{"formula": "amorphous Ga-Zn oxide (Ga:Zn = 2:1)", "case": "O atom (bonded to 3 Ga at 1.86 to 2.21 Å), defect-free, quenched sample 4", "xc": "r2SCAN with semicore states", "remark": "such values missed their lab check; a learned potential made the glass", "¹⁷O quadrupolar coupling constant C_Q [MHz]": 6.58}
{"formula": "amorphous In-Ga oxide (In:Ga = 2:1)", "case": "O atom (bonded to 3 In and 1 Ga; 3.28 Å from the defect) at an O vacancy (charge 0; the missing O was bonded to 3 In; nearest metals In at 1.7 Å, In at 2.0 Å, In at 2.2 Å, In at 3.2 Å and In at 3.3 Å)", "xc": "DFT (r2SCAN)", "remark": "such values missed their lab check; a learned potential made the glass", "¹⁷O quadrupolar coupling constant C_Q [MHz]": 3.43, "asymmetry parameter of the nuclear quadrupole interaction": 0.40}
{"formula": "amorphous ternary oxide containing gallium and zinc in a mole ratio of 5 to 1", "case": "O atom (bonded to 3 Ga and 1 Zn; 3.76 Å from the defect) at an O vacancy (charge +2; the missing O was bonded to 3 Ga; nearest metals Ga at 2.2 Å, Ga at 2.4 Å, Ga at 2.5 Å, Ga at 2.5 Å and Ga at 2.8 Å)", "xc": "HSE06 on r2SCAN geometries", "remark": "such values missed their lab check; a learned potential made the glass; includes a lasting rearrangement of the glass", "¹⁷O quadrupolar coupling constant C_Q [MHz]": 3.65}
{"formula": "amorphous ternary oxide containing gallium and zinc in a mole ratio of 1 to 1", "case": "O atom (bonded to 2 Ga and 1 Zn; 3.71 Å from the defect) at an O vacancy holding one H (charge -1; as H on metal; the missing O was bonded to 2 Ga and 1 Zn; nearest metals Ga at 1.2 Å, Ga at 1.7 Å, Zn at 2.7 Å, Ga at 3.5 Å and Zn at 3.6 Å)", "xc": "HSE06 on r2SCAN geometries", "remark": "such values missed their lab check; a learned potential made the glass; metals trap two of the electrons", "¹⁷O quadrupolar coupling constant C_Q [MHz]": 5.62}
{"formula": "In-Ga-Zn oxide (amorphous, 2:1:3 metal atomic ratio)", "case": "O atom (bonded to 3 In and 1 Zn; 3.33 Å from the defect) at an O vacancy holding one H (charge +1; as H on metal; the missing O was bonded to 1 Ga and 2 Zn; nearest metals Ga at 1.8 Å, Zn at 1.9 Å, Zn at 2.1 Å, Zn at 2.9 Å and Ga at 3.3 Å)", "xc": "DFT (r2SCAN)", "remark": "such values missed their lab check; a learned potential made the glass", "¹⁷O quadrupolar coupling constant C_Q [MHz]": 3.38, "asymmetry parameter of the nuclear quadrupole interaction": 0.73}
{"formula": "In-Ga-Zn oxide (amorphous, 1:1:4 metal atomic ratio)", "case": "O atom (bonded to 1 In, 1 Ga and 2 Zn; 2.81 Å from the defect) at an O vacancy holding one H (charge +1; as H on metal; the missing O was bonded to 1 Ga and 2 Zn; nearest metals Ga at 1.8 Å, Zn at 2.1 Å, Zn at 2.8 Å, Zn at 3.2 Å and Zn at 3.3 Å)", "xc": "HSE06 on r2SCAN geometries", "remark": "such values missed their lab check; a learned potential made the glass", "¹⁷O quadrupolar coupling constant C_Q [MHz]": 3.21}
{"formula": "amorphous ternary oxide containing indium and gallium in a mole ratio of 1 to 5", "case": "O atom (bonded to 3 Ga at 1.89 to 1.91 Å), no defects, quench #3", "xc": "LAK on r2SCAN geometries", "remark": "such values missed their lab check; a learned potential made the glass", "¹⁷O quadrupolar coupling constant C_Q [MHz]": 4.83}
{"formula": "amorphous ternary oxide containing gallium and zinc in a mole ratio of 1 to 2", "case": "O atom (bonded to 2 Ga and 2 Zn at 1.83 to 2.43 Å), no defects, quench #6", "xc": "r2SCAN with semicore states", "remark": "such values missed their lab check; a learned potential made the glass", "¹⁷O quadrupolar coupling constant C_Q [MHz]": 5.09}
{"formula": "amorphous InGaZnO4", "case": "O atom (bonded to 3 Ga; 3.98 Å from the defect) at an O vacancy with one H 2.7 Å away (charge -1; as H on metal; the missing O was bonded to 1 In and 2 Zn; the metals nearest to the vacant site are Zn at 1.2 Å, Zn at 1.8 Å, In at 2.3 Å, Ga at 2.9 Å and Ga at 2.9 Å)", "xc": "HSE06 on r2SCAN geometries", "remark": "such values missed their lab check; a learned potential made the glass; metals trap two of the electrons, and in HSE06 such forms are almost never as stable as charge +1", "¹⁷O quadrupolar coupling constant C_Q [MHz]": 5.08}
{"formula": "In-Ga-Zn oxide (amorphous, 10:1:1 metal atomic ratio)", "case": "O atom (of a hydroxyl; neighbours In at 2.12 Å (which has 5 O), Zn at 2.17 Å (4 O), In at 2.35 Å (6 O); H at 0.987 Å; 0.99 Å from the defect) at interstitial H (charge -1; as a hydroxyl; nearest metals In at 2.3 Å, Zn at 2.4 Å, In at 2.5 Å, In at 2.7 Å and In at 2.9 Å)", "xc": "DFT (r2SCAN)", "remark": "such values missed their lab check; a learned potential made the glass; it may ionize in a larger cell; metals trap two of the electrons, and in HSE06 such forms are almost never as stable as charge +1; includes a lasting rearrangement of the glass", "¹⁷O quadrupolar coupling constant C_Q [MHz]": -3.98, "asymmetry parameter of the nuclear quadrupole interaction": 0.25}
{"formula": "amorphous ternary oxide containing indium and zinc in a mole ratio of 1 to 5", "case": "O atom (bonded to 2 In and 2 Zn; 2.95 Å from the defect) at an O vacancy holding one H (charge +1; as H on metal; the missing O was bonded to 2 In and 2 Zn; nearest metals Zn at 2.0 Å, Zn at 2.0 Å, In at 2.2 Å, In at 2.9 Å and Zn at 3.2 Å)", "xc": "HSE06 on r2SCAN geometries", "remark": "such values missed their lab check; a learned potential made the glass; the sign means little, as η is near 1", "¹⁷O quadrupolar coupling constant C_Q [MHz]": -2.54}
{"formula": "amorphous In-Ga-Zn oxide (In:Ga:Zn = 3:2:1)", "case": "O atom (bonded to 2 In and 1 Ga; 3.11 Å from the defect) at an O vacancy holding one H (charge +1; as H on metal; the missing O was bonded to 3 In and 1 Ga; nearest metals In at 2.1 Å, In at 2.3 Å, In at 2.3 Å, Ga at 2.4 Å and Ga at 3.7 Å)", "xc": "LAK on r2SCAN geometries", "remark": "such values missed their lab check; a learned potential made the glass", "¹⁷O quadrupolar coupling constant C_Q [MHz]": 4.89}